First-principles data

## MoSe2, sheet, two layers, parallel, Se over Se
HSE06 results
VBM depth below vacuum: 5.7 eV